Calculations on ordered TiAuAl0.75In0.25 (space group Imm2) with r2SCAN yield an average distance from In to its 11 nearest neighbors of 2.897 Å.